Calculated properties

HSE06 predicts that a (0001) slab of NaGdSe2 in R-3m, rhombohedral (top layer half a plane of Na, then Se, from the bulk band edges) has an electron affinity χ of 1.12 eV.